First-principles data

Crystal; Symmetry; System; Theory; Remark; Result
ZrTi3O8; Cm; -2% biaxial strain in the (100) plane; PBE; doubtful; hole effective mass mh* harmonically averaged over directions 6.366 m0
WMo3N4; P2/m, No. 10; (010)-plane biaxial strain: +1.2%; r2SCAN+D3(BJ)-ATM; -; DOS near EF (about ±0.2 eV) 0.463 states/eV per atom